Computed values

crystal	symmetry	system	theory	remark	calculated smallest direct gap [eV]	experiment
Cs2AgRhF6	#225	-	r2SCAN+SOC	-	1.794	-
ordered In0.5Al0.5Se(0 0 1)	#15	9.8 Å film	HSE06	-	2.116	-
KIO2F2	#29	-	HSE06	-	5.999	-
GaTeSiAs	#156	nanosheet, 3 layers	GAM	doubtful	0.582	-
InP(1 0 0)	#136	17.9 Å film	HSE12s	-	1.783	bulk InP (F-43m): band gap = 1.35 eV (300 K)
SC16 GaAs(0 0 1)	#205	3.5 Å film	MS2	-	2.064	bulk GaAs (sphalerite, F-43m): band gap = 1.43 eV (at Γ)
ordered ZrS1.25Se0.25Te0.5	#6	nanosheet, 2 layers	HSE06+D3(BJ)	-	0.594	-
MgSbSe2I(1 0 0)	#12	13.2 Å film	GW (G0W0 from PBEsol)	-	2.058	-
Cs2BaI4(0 1 0)	#12	7.6 Å film	HSE06	-	4.042	-
B5SbAs4	#160	-	vdW-DF-C09	-	1.765	-
ordered Mg0.4Cd0.2Zn0.4Te(1 0 0)	#119	8.9 Å film	HSE06	-	2.647	-
Ag2AlF5	-	(010) film, about 14 Å thick (on the ordered crystal's own axes)	HSEsol	-	2.707	-
Na2PtS2(0 1 0)	#71	6.6 Å film	mTASK	-	2.738	-
HgP2(1 0 0)	#33	4.9 Å film	HISS	-	2.369	-
CsKPdH4(1 0 0)	#119	15.2 Å film	AM05	-	2.690	-
Ba2SnTe3(0 0 1)	#15	18.1 Å film	HSE06	-	2.134	-